With r²SCAN, we obtain for a random mixed crystal of Cr<sub>x</sub>Mn<sub>1−x</sub>As (x = 0.5) [P6<sub>3</sub>/mmc] a volume of 17 Å³/atom.